DFT results

We ran r2SCAN on Al$_2$BiP in I$\bar{4}$2d and found that its energy of formation is -0.32 eV per atom.